Calculations on O-site Cl next to Zr-site Ta in monoclinic ZrO2 [P21/c, No. 14] (charge 0, spin 1, on the O site with 3 Zr at a mean 2.09 Å, about C1 symmetry, nucleus: Zr with 7 O at 2.05 to 2.28 Å, 3.19 Å from the atom with the most spin) with HSE06 (remark: hardly checked against measurements for such a metal; the isotropic part is numerically unsure by about 3 MHz; the isotropic part lacks core polarization) yield an A(⁹¹Zr) principal value (smallest in magnitude) of 2.12 MHz, a ⁹¹Zr principal hyperfine coupling constant of intermediate magnitude of 4.48 MHz and a ⁹¹Zr principal hyperfine coupling constant of largest magnitude of 5.74 MHz.